DFT results

At the r2SCAN level, Mg7Sc16CrO32 [P-43m, #215] (remark: the magnetic order is undecided) shows a magnetic moment of 0.07 μB/atom.